Crystal  Space group  Case  Method  Bader charge of Rh in the lowest-energy configuration [e]  μ(Rh) in the lowest-energy state [μ_B]  Ground-state relaxation volume [Å^3]  d_min(Rh-Al) in the lowest-energy configuration [Å]  d_min(Rh-Ru) in the lowest-energy configuration [Å]
ruthenium aluminide  Pm-3m  vacancy-mediated migration of Rh, on Ru's site, paired with a vacancy of Ru  r2SCAN meta-GGA  -2.12  0  -1.9  2.59  2.96